Simulation summary

InGaZnO4 in a low-density amorphous state at 5.53 g/cm³, Ga atom (bonded to 5 O; 3.92 Å from the defect) at an O vacancy (charge 0; the missing O was bonded to 3 In and 1 Ga; nearest metals In at 1.7 Å, Ga at 1.8 Å, In at 2.4 Å, In at 2.6 Å and Zn at 3.3 Å); r2SCAN meta-GGA (remark: such values missed their lab check; a learned potential made the glass); ⁷¹Ga quadrupole coupling C_Q (eQV_zz/h) 14.1 MHz; η (EFG) 0.75
RuH(PF3)(ads) → Ru(PF3)(ads) + H(ads) on Al-terminated RuAl(100); harmonic transition-state theory on RPBE//rev-vdW-DF2; log10 of the rate constant of the forward reaction in s⁻¹ at 200 °C 4.8; log10 of the rate constant of the forward reaction in s⁻¹ at 300 °C 6.2; log10 of the rate constant of the forward reaction in s⁻¹ at 400 °C 7.1; log10 kb (s⁻¹ per site, unit coverages) at 300 °C 9.2
hydrolytic Si–O bond scission in water for the SiH3–OSiH3 cluster model of hydrogen silsesquioxane (HSQ), 3 further explicit waters, in pure water, associative path; ωB97M-V/SMD//B3LYP-D4 (remark: this method missed its lab check); ΔG of the reactant complex vs. separated reactants (25 °C) 25.2 kJ/mol; free energy of the adduct intermediate relative to the isolated reactants at 25 °C 88.2 kJ/mol; product-complex free energy at 25 °C, referenced to the free reactants 29.5 kJ/mol
reaction Ru(Me-amd)* + O* → Ru(CH3NC(CH2)NCH3)* + OH* on Ru(10-11), Me-amd: N,N'-dimethylacetamidinate; harmonic transition-state theory on optB88-vdW//rev-vdW-DF2 (remark: the same calculation in rev-vdW-DF2 missed its lab check on barriers; the barrier may be too low, as DFT didn't follow the whole path); log10 k_fwd (s⁻¹ per site, unit coverages) at 200 °C 3.8; log10 k_fwd (s⁻¹ per site, unit coverages) at 300 °C 5.4; log10 k_fwd (s⁻¹ per site, unit coverages) at 400 °C 6.6; log10 kb (s⁻¹ per site, unit coverages) at 300 °C 7.1
amorphous organosilicate dielectric (SiCOH) containing one -CH3 group per silicon atom (simulated as Si22C22O33H66), one triplet O2 molecule, at one cell's lowest site, centred 2.71 Å from the nearest atom of the undisturbed glass, closest contact O to H 2.53 Å, at rest; r2SCAN+rVV10 (remark: the glass is a bond-switching model; the search can miss sites where the gas takes an electron or reacts); harmonic wavenumber ν̃ of the highest-frequency guest mode in a rigid glass matrix 1640 cm⁻¹; 2nd highest harmonic normal-mode frequency of the gas species with the glass network fixed 90 cm⁻¹; 3rd highest harmonic eigenfrequency of the guest with the glass immobilised 80 cm⁻¹; 4th highest harmonic normal-mode frequency of the gas species with the glass network fixed 70 cm⁻¹; 5th highest harmonic normal-mode frequency of the gas species with the glass network fixed 60 cm⁻¹; 6th highest harmonic normal-mode frequency of the gas species with the glass network fixed 50 cm⁻¹
supported Ir_6 cluster on bare α-MoO3(010), unreacted with the surface; DFT (PBEsol) (remark: the same calculation in r2SCAN+rVV10 missed its lab check; the flat form isn't level); energy of the heaped or upright form less the flat-lying form -0.01 eV
TiSi2 (space group Cmcm), anti-site disordering, long-range order parameter 0.50, where 1 is ordered and 0 random; DFT (PBEsol) (remark: the lattice partly rebuilt itself on relaxing; a cell changed shape, which a film might not allow); DOS at EF 0.51 states/(eV atom); per-atom energy increase over the pristine crystal 0.301 eV atom⁻¹
isolated system of two neutral strontium atoms, lowest electronic state found, spin-unrestricted; scalar-relativistic Hartree-Fock (remark: unlike r2SCAN's); number of unpaired electrons (nα − nβ) at r = 0.3 Å 2; number of unpaired electrons (nα − nβ) at r = 0.6 Å 2; number of unpaired electrons (nα − nβ) at r = 0.7 Å 2; number of unpaired electrons (nα − nβ) at r = 0.8 Å 2; number of unpaired electrons (nα − nβ) at r = 1 Å 2; number of unpaired electrons (nα − nβ) at r = 1.1 Å 6
second transition state in the aqueous cleavage of the Si-H bond of Si(GeH3)2F-H (a cluster model of SiGe) by HF2⁻, 3 further explicit waters, etchant at 1 mol/L, associative path; at this point: Si-F forms and H transfer; ωB97M-V/SMD//B3LYP-D4; Si-H WBO (bond to leaving group) 0.83; partial charge on the central Si from IAO population analysis 1.05 e; leaving-hydrogen IAO charge -0.25 e; Si-F WBO (bond being formed) 0.17
reaction ZrCl4(g) + SiH2Cl2(g) → Zr(SiHCl2)Cl3(g) + HCl(g); transition-state theory with Eckart tunneling on r2SCAN-D4//ωB97X-D3(BJ) (remark: not checked against measurements); log10 of the high-pressure-limit rate constant (cm³ molecule⁻¹ s⁻¹) at 100 °C -39.8; log10 of the high-pressure-limit rate constant (cm³ molecule⁻¹ s⁻¹) at 200 °C -34.4; log10 of the high-pressure-limit rate constant (cm³ molecule⁻¹ s⁻¹) at 300 °C -30.8; log10 of the high-pressure-limit rate constant (cm³ molecule⁻¹ s⁻¹) at 400 °C -28.3
amorphous indium-zinc oxide (5:1 In:Zn), O atom (bonded to 4 In at 2.06 to 2.24 Å), defect-free, quenched sample 2; LAK on r2SCAN geometries (remark: such values missed their lab check; a learned potential made the glass); nuclear quadrupole coupling constant C_Q of ¹⁷O 2.05 MHz
surface step HCOOH* + Cl* → HCOO* + HCl* on the (111) face of iridium; harmonic transition-state theory on optB88-vdW//rev-vdW-DF2 (remark: the same calculation in rev-vdW-DF2 missed its lab check on barriers; a lower minimum than the products' lies just after the saddle); log10 kb (s⁻¹ per site, unit coverages) at 300 °C 13.1
[Sn(HO2)(OH)3(H2O)2](aq), octahedral, singlet, ligand bound by 1 O, protonated at O; ligand, in any protonation state: peroxide; ωB97M-V/SMD//B3LYP-D4 with 12 explicit outer waters; total intrinsic atomic orbital (IAO) charge on the outer waters 0.04 e
tetragonal BaTiO3 (space group P4mm), Ni-on-Ba substitution (Ni_Ba), with the pure elements as reservoirs; HSE06 hybrid DFT (remark: the perfect host is probably unstable at 0 K; a hybrid suits this metal reservoir poorly; not checked against measurements); midgap formation energy 4.93 eV; thermodynamically stable charge state at EF = E_VBM + Eg/2 0.00 e; formation energy at the VBM for charge state +1 3.64 eV; formation energy at the VBM for charge state 0 4.93 eV; formation energy at the VBM for charge state -1 7.99 eV
isolated neutral S–Zr diatomic system, lowest electronic state found, head-on collision, by centre-of-mass energy; scalar-relativistic PBE0 (remark: not checked against measurements); r_min at 1 eV 1.662 Å; r_min at 3 eV 1.612 Å; r_min at 10 eV 1.491 Å; r_min at 30 eV 1.300 Å; r_min at 100 eV 1.033 Å; r_min at 300 eV 0.782 Å
fluorinated wurtzite ZnO(10-10), with 11.9 F per nm², Mo atom (in ClMoO2; bonded to 2 O and Cl, and to O and F of the surface) of reacted MoO2Cl2 (split into ClMoO2 (on F, O and Zn) and Cl (on Zn)), coverage 0.75 per nm²; PBEsol ΔSCF on r2SCAN+rVV10 geometries (remark: not checked against measurements; the surface is metastable, as it has a lower form; other products may be lower; less sure, as electrons probably drifted into a level that the hole pulls down; functionals disagree widely; less sure for a transition metal in a compound); Mo 3d5/2 binding energy minus that of Mo coordinated by 2 O and 2 Cl in gas-phase MoO2Cl2 -0.52 eV
TiSb2 (space group I4/mcm), r2SCAN structure; r2SCAN + SOC + Boltzmann transport with a constant mean free path (remark: not checked against measurements); transverse Lorentz-force magnetoresistance Δρ/ρ (mean over three axes, B × MFP = 100 T nm) 2.6 %; transverse Lorentz-force magnetoresistance Δρ/ρ (mean over three axes, B × MFP = 1000 T nm) 97 %; three-axis-averaged longitudinal orbital magnetoresistance at Bλ = 100 T·nm 1.8 %; three-axis-averaged longitudinal orbital magnetoresistance at Bλ = 1000 T·nm 35 %
pristine Cu(100), ordered monolayer of the thiol C6H6S (R-SH → RS* + ½ H2, R = phenyl), 5.26 molecules per nm², 2 per cell; optB88-vdW on rev-vdW-DF2 geometries (remark: this kind of calculation missed its lab check; without the metal adatoms that real thiolates bind; such changes were mostly too negative; noisy by about 0.05 eV); work function change upon coating -1.58 eV
bare Mo(110) surface, MoCl5 adsorbed on a full inhibitor layer of diethyl disulfide (bound by Et2S2 → 2 C2H5S*; 2.6 per nm²), less one molecule per cell,, 1.54 nm² cell; transition-state theory on rev-vdW-DF2//r2SCAN+rVV10 (remark: not checked against measurements; the inhibitors move aside, over an unknown barrier; with estimated vibrations); molecular desorption activation energy from the local Arrhenius slope at 400 °C 6.00 eV; log10(k_des/s⁻¹) for molecular desorption at 250 °C -39.8; log10(k_des/s⁻¹) for molecular desorption at 400 °C -26.9; log10(k_des/s⁻¹) for molecular desorption at 550 °C -18.7
gas-phase reaction Ru(EtCp)(dmpd) + NH3 → Ru(EtCp)(NH2) + Hdmpd, dmpd: 2,4-dimethylpentadienyl; transition-state theory on PBE0-D3(BJ) (remark: not checked against measurements; the saddle lies below the separated products; the barrier from the reactants' complex may be much higher); log10 of the pseudo-first-order rate constant in s⁻¹ at 100 Pa of co-reactant and 200 °C -12.9; log10 of the pseudo-first-order rate constant in s⁻¹ at 100 Pa of co-reactant and 300 °C -8.8; log10 of the pseudo-first-order rate constant in s⁻¹ at 100 Pa of co-reactant and 400 °C -5.9
RuSi (space group Pm-3m), interstitial C atom (C_i), most stable site, C next to 2 Si and 4 Ru; r2SCAN meta-GGA; C vibrational energy ħω (lowest of three modes, frozen host lattice) 73 meV; second-lowest of the three local vibrational mode energies of C (host atoms fixed) 73 meV; energy of the highest of the three local vibrational modes of C in a frozen host lattice 112 meV
SiC (space group P63mc), 4H polytype, in compression along [2-1-10], other stresses relaxed; DFT (PBEsol) (remark: not checked against measurements; in r2SCAN an instability sets in before the peak); theoretical compressive strength at the first true-stress peak 125.6 GPa; engineering compressive strain at the ideal compressive strength 19.2 %
monoclinic HfO2, interstitial O paired with a Ti-on-Hf substitution (O_i–Ti_Hf), charge 0, at a 3-fold site of O, C1 symmetry, local vibrational mode: the only one, mainly a stretch of O-O; r2SCAN meta-GGA (remark: its lab check passed, but had no case like this); harmonic vibrational wavenumber 908 cm⁻¹; harmonic vibrational frequency with ¹⁸O substituted for ¹⁶O at the defect O atom 883 cm⁻¹; harmonic wavenumber ν̃ with oxygen-18 substituted for one oxygen-16 atom at a distance of 1.48 Å from the defect's oxygen 883 cm⁻¹
gaseous MoMeCl5⁻, doublet, anion of: pentachloro(methyl)molybdenum; ωB97X-D3(BJ); maximum Cl–Mo–Cl valence angle 178 °